TiHf2VO8 in C222, (100)-plane biaxial strain: +1% / DFT-r2SCAN / longest center-to-vertex distance in the V coordination polyhedron 1.967 Å / strain along the (100) plane normal -1.173 %